Formula	Symmetry	System	Theory	Remark	Result	experiment
zinc-blende aluminum phosphide	F-43m	-	DFT (PBE)	-	energy of formation -0.63 eV/atom	formation enthalpy -166.5 kJ/mol, or -0.8628 eV/atom (single crystal, 298 K)
AgCuBr2(11-20) slab	R3m	8.4 Å thin film	DFT (PBE)	-	surface energy 0.03 J/m2	-
zinc metasilicate	R32	neutral V_Si center, 40-atom cell, chemical potentials of the pure elements	DFT-LDA	doubtful: it includes the strain energy of another functional's geometry	defect formation energy 11.45 eV	-
GaSe	-	neutral Ga vacancy in a sheet, 36-atom cell, Se-rich	PET-OMat-S (machine-learned potential)	-	defect formation energy 1.10 eV	-